First-principles data

compound  space group  system  method  remark  calculated widest DOS gap near the Fermi level E$_F$ [eV]  calculated gap between the highest occupied and lowest unoccupied levels [eV]  experiment
Pd3ZnO6  Cmmm  -  r2SCAN  -  0.288  0.288  -
monoclinic NaAlF$_4$  #11  $\mathrm{Ga_{Al}}$ defect, 1/4 substitution  r2SCAN  -  7.143  7.143  -
cubic LiLaPtSn  #216  $\mathrm{Ag_{Pt}}$ defect, 1/8 substitution  HSE06  -  0.686  0.000  -
orthorhombic perovskite BaTiO$_3$  -  $\mathrm{Lu_{Ba}}$ defect, doped with 25% lutetium  r2SCAN+rVV10  doubtful: the moment doesn't fit the electron count, so bands are partly filled on this k-mesh  2.586  0.000  undoped BaTiO3 (tetragonal, P4mm): band gap = 3.3 eV